[r²SCAN with half a core hole] reduced-density amorphous InGaZnO4 (ρ = 4.75 g cm⁻³), O atom (neighbours Zn at 2.05 Å (which has 4 O), Zn at 2.05 Å (4 O), In at 2.10 Å (5 O), In at 2.21 Å (5 O)), defect-free, melt-quenched sample 4, broadened by 1 eV, energy scale aligned to the experimental peak of ZnO (remark: not checked against measurements; a learned potential made the glass): O K-edge absorption cross section at the 1st of 4 peaks = 0.92 Mb, O K-edge XAS intensity at the top of peak 2 of 4 (as a cross section) = 1.14 Mb, oxygen K-edge X-ray absorption cross section at peak 3 of 4 = 1.03 Mb, peak absorption cross section σ_peak at the oxygen K edge (4th peak out of 4) = 0.46 Mb